First-principles data

| crystal | symmetry | case | method | remark | elastic strain energy [meV/atom] |
|---|---|---|---|---|---|
| trigonal WVS₂Te₂ | P3m1 | +4.5% biaxial (0001) strain at constant perpendicular cell length | GGA-PBE | doubtful: it includes the strain energy of another functional's geometry | -4.366 |